At the DD-PBE0 on HSE06 geometries level, the (N_O–Si_Zr) defect complex in monoclinic ZrO2 [P2_1/c, no. 14] (charge 0, spin 1/2, on the O site with 4 Zr at a mean 2.21 Å, about C1 symmetry, nucleus: Zr with 6 O at 2.03 to 2.26 Å and 1 N at 2.46 Å, 2.46 Å from the atom with the most spin) (remark: this charge is never the stable one; the isotropic part lacks core polarization) shows a Zr-91 spin-dipolar hyperfine constant A_dip (A∥ = A_iso + 2A_dip) of -2.93 MHz.

According to HSE, the (Sr_Hf–W_Hf) defect complex in ordered Hf0.5Zr0.5O2 [Pc, no. 7] (polar orthorhombic phase, Hf and Zr in alternate (001) planes, charge -2, spin 1, about C1 symmetry, nucleus: Zr with 7 O at 2.04 to 2.25 Å, 3.43 Å from the atom with the most spin) (remark: hardly checked against measurements for such a metal; the isotropic part lacks core polarization) has a Zr-91 spin-dipolar hyperfine constant A_dip (A∥ = A_iso + 2A_dip) of 0.28 MHz.